Computed values

Within DFT (PBEsol), GaLiSbH (space group P3m1) is found to have a directionally averaged hole effective mass (harmonic mean) of 0.157 m₀.

MoMg3As4 (space group Pmn2_1) was studied in DFT (PBEsol) (remark: doubtful), where its directionally averaged hole effective mass (harmonic mean) equals 0.665 m₀.

Within SCAN, SnAg3NaSe4 (space group P-43m) is found to have a directionally averaged hole effective mass (harmonic mean) of 0.435 m₀.

SnCoCl2F4 (space group P-1) was studied in HSEsol (remark: doubtful), where its directionally averaged hole effective mass (harmonic mean) equals 3.963 m₀.